First-principles data

compound, symmetry, functional, result
Nb2AsP3, "Cm, monoclinic", PBEsol, bulk modulus K 158 GPa
SnPb3Te4, "Pm-3m, cubic", PET-OMAD-S (machine-learned potential), atomic volume 33 Å^3/atom